{"formula": "Pt4SiGe3", "sg": "Pm", "xc": "r2SCAN+SOC", "remark": "doubtful: it includes the strain energy of another functional's geometry", "E_mix (ref. PtSi and PtGe, both Pnma) [meV per atom]": 3.476}
{"formula": "GePt₂Si", "sg": "Pmc2₁, No. 26", "xc": "r²SCAN", "remark": "doubtful: it includes the strain energy of another functional's geometry", "E_mix (ref. PtSi and PtGe, both Pnma) [meV per atom]": 14.53}